Simulation summary

* one Ir atom on defect-free freestanding single-layer 1T-TiS2, at the site of strongest binding: r2SCAN+rVV10 out-of-plane distance from the center plane of the sheet 1.55 Å, Ir Bader charge 0.07 e, minimum Ir–S distance 2.29 Å, minimum Ir–Ti distance 2.39 Å
* lone copper (Cu) atom on free-standing pristine monolayer h-BN, lattice stretched 2% in both in-plane directions, adsorbed state, relaxed: r2SCAN+rVV10 (remark: this method missed its lab check) out-of-plane distance from the center plane of the sheet 2.09 Å
* one Y atom on defect-free freestanding single-layer 1T-TiS2, adsorbed state, relaxed: r2SCAN+rVV10 (remark: this method missed its lab check) out-of-plane distance from the center plane of the sheet 2.78 Å
* one Mg atom on free-standing pristine monolayer 1T-PtSe2, at the transition state for passing through: r2SCAN+rVV10 out-of-plane distance from the center plane of the sheet 0.01 Å, Mg Bader charge 1.64 e, Hirshfeld-partitioned spin magnetization on Mg 0.00 μB, total spin moment M_tot 0 μB, minimum Mg–Pt distance 2.36 Å, minimum Mg–Se distance 2.43 Å